c-indium(III) oxide, Si atom occupying an In lattice site neighboring a native O interstitial, charge +2, C1 symmetry, atom: the defect's O, with 1 O and 1 Si as neighbours | DFT-r2SCAN | bond angle O-O-Si: 118 degrees